Computed values

formula & system & functional & remark & electron affinity χ [eV] \\
\hline
BiSbSe$_{3}$ & 2D slab, -1% uniaxial strain along the shortest lattice vector & PBEsol & - & 4.96 \\
GeS & sheet & PBE & - & 3.34 \\
CdPb5O6 & sheet, +1% uniaxial strain in its plane, at right angles to a shortest lattice vector, other dimensions held & PBEsol & - & 2.27 \\
ordered MoS$_{0.5}$Se$_{1.5}$ & 2D slab, +3.2% uniaxial strain along the shortest lattice vector & HSE06@PBE & doubtful & 3.43 \\